First-principles data

Formula	System	Method	Remark	Quadrupole coupling C_Q of ²H [MHz]	Field-gradient asymmetry η
amorphous InGaZnO4 quenched at 3 K/ps	H atom (neighbours Ga at 1.61 Å (which has 4 O); nearest O at 2.49 and 2.54 Å) at an O vacancy holding two H (charge +2; as one H on metal and a hydroxyl; the missing O was bonded to 3 Ga; nearest metals Ga at 1.6 Å, Ga at 2.1 Å, Ga at 2.7 Å, Ga at 2.9 Å and In at 3.4 Å)	LAK on r²SCAN geometries	such values missed their lab check, which had only other elements; a learned potential made the glass; includes a lasting rearrangement of the glass	0.059	0.25